Calculated properties

formula, case, theory, remark, "relative energy of the parent bulk polymorph, referenced to bulk monoclinic P21/c [meV per cation]"
a free-standing (100) film of 8 cation layers cut from tetragonal (P42/nmc) HfO2, "indexed on a 3.6 × 3.6 × 5.2 Å cell, with 3 × (O added as a peroxide) on each face per 37 Å² cell", PBEsol on r²SCAN+rVV10 geometries, not checked against measurements, 134.8